Computed values

- Ti4W [I4/m]: vdW-DF-C09 (remark: doubtful: it includes the strain energy of another functional's geometry) ΔH<sub>f</sub> 0.01 eV/atom
- BaSrZnGe [#160]: LDA ΔH<sub>f</sub> -0.39 eV/atom
- Ti<sub>2</sub>PtPdIn<sub>2</sub> [#187]: rSCAN ΔH<sub>f</sub> -0.57 eV/atom
- YPtPdIn [F-43m]: r²SCAN ΔH<sub>f</sub> -0.97 eV/atom
- In2Al2PBi3 [R3m]: GAM ΔH<sub>f</sub> 0.39 eV/atom
- LuTi<sub>2</sub>Ga<sub>4</sub> [#139]: OFR2 ΔH<sub>f</sub> -0.55 eV/atom
- LaYCu2Ga6 [Amm2]: GGA-PBEsol ΔH<sub>f</sub> -0.55 eV/atom
- Al<sub>5</sub>N<sub>3</sub>O<sub>3</sub> [#25]: r²SCAN ΔH<sub>f</sub> -2.28 eV/atom
- BaTeI [#71]: r²SCAN ΔH<sub>f</sub> -1.84 eV/atom
- HfAl<sub>2</sub>Si [#63]: PET-MAD-S 1.6 (machine-learned potential) ΔH<sub>f</sub> -0.30 eV/atom
- Ca<sub>3</sub>NF<sub>3</sub> [#11]: GGA-PBEsol ΔH<sub>f</sub> -2.88 eV/atom
- FeMn<sub>4</sub>Ge<sub>3</sub> [#123]: rev-vdW-DF2 (remark: doubtful: it includes the strain energy of another functional's geometry) ΔH<sub>f</sub> 0.05 eV/atom
- InGa3P3Sb [R3m]: SOGGA ΔH<sub>f</sub> -0.18 eV/atom
- TiTaS<sub>3</sub>Se [#156]: r2SCAN+rVV10 ΔH<sub>f</sub> -1.35 eV/atom
- Mg2YCo2 [I4/mmm]: MACE-MPA-0 (machine-learned potential) ΔH<sub>f</sub> 0.02 eV/atom
- Ti<sub>2</sub>CB [#164]: r²SCAN ΔH<sub>f</sub> -0.72 eV/atom